First-principles data

DyCuPb in P63mc, (10-10) surface, ending in half a plane of Dy over CuPb by r2SCAN meta-GGA -> outward displacement of the outermost Dy atoms relative to the slab centre -0.51 Å
defect chalcopyrite HgAl2S4(100) surface, outermost layer a half layer of S, subsurface a half layer of S and HgAl2 by r2SCAN meta-GGA -> surface energy γ 0.5 J m⁻²